compound  case  theory  remark  thermodynamic charge-state transition energy (+1/0) measured from the valence band top of amorphous InGaZnO4 [eV]
near-interface In_Si in an a-SiO2/a-InGaZnO4 stack  d = 0.2 Å from interface 1 into a-SiO2, local coordination 4 × O  HISS  one site in one model; involves a charge at which the stack's own anions bond to each other; a charge may be bound only by the small cell; the same calculation in HSE06 missed its lab check  0.54